DFT results

| Crystal | Space group | Functional | Remark | Mixing energy relative to TaTiN<sub>2</sub> and TaTiP<sub>2</sub> in the P4/mmm structure [meV/atom] |
|---|---|---|---|---|
| TaTiPN | I-4m2, No. 119 | PBE | doubtful: it includes the strain energy of another functional's geometry | 302.8 |
| Ta2Ti2PN3 | I4/mmm | PBE | doubtful: it includes the strain energy of another functional's geometry | 275.1 |